1. GeSe (Cmcm): r2SCAN+D4 barrier height for layer gliding 5.41 meV Å⁻²
2. monoclinic LiY2SbO6 (#14): a learned potential, on a structure that the potential relaxed and DFT didn't volume of the MLFF-optimized structure without DFT optimization 11.58 Å3/atom, MLFF formation energy E_form of the MLFF-optimised structure without DFT re-optimisation -3.012 eV atom⁻¹, ML-potential decomposition energy (negative if stable, structure relaxed by the potential and not by DFT) 28 meV/atom
3. monoclinic YBiO4 (#13): DFT (r2SCAN) enthalpy of formation -2.21 eV atom⁻¹
4. rhombohedral CdAl3Sb3Se (#160): DFT (r2SCAN) volume 29.2 Å3/atom
5. spinel ZnFe2O4: r2SCAN+U enthalpy of formation -1.71 eV atom⁻¹ [experiment: formation enthalpy -1188.1 kJ/mol (franklinite, 298.15 K)]
6. cubic TaWMn2 (#225): DFT (PBEsol) volume 13.4 Å3/atom
7. CuAu-ordered In0.5Ga0.5P: r2SCANh computed band gap 1.89 eV [experiment: In0.5Ga0.5P (alloy, F-43m): band gap 1.9 eV (298 K, direct, random alloy (disordered Ga/In))]
8. K2Ir8BeAl5Ge2 (I4/mmm): r2SCAN+rVV10 enthalpy of formation -0.69 eV atom⁻¹
9. CoGa3Si2O10 (P21212): DFT (r2SCAN) enthalpy of formation -2.27 eV atom⁻¹
10. orthorhombic K6Ir2O9 (#63): DFT (r2SCAN) first-stage gravimetric O2 release capacity 2.1 %
11. triclinic Zr10ON10 (#1): DFT (r2SCAN) density 6.83 g/cm³, formation energy with respect to competing phases 38 meV/atom, cohesive energy 7.15 eV atom⁻¹, density of states at the Fermi level 0.13 per eV per atom
12. monoclinic Zn2Al2Se5 (#4): DFT (r2SCAN) enthalpy of formation -0.91 eV atom⁻¹
13. CaMgMo6Se8 (P-1): DFT (r2SCAN) enthalpy of formation -0.87 eV atom⁻¹
14. cubic Na3Al3Sb4 (#220): hybrid DFT (HSE06) computed band gap 0.98 eV
15. Ba3Bi2O6 (I4/mmm): DFT (r2SCAN) E_f(V_O) at the surface 3.82 eV
16. Ca23HfW7PoO48 (P-1): r2SCANh enthalpy of formation -2.99 eV atom⁻¹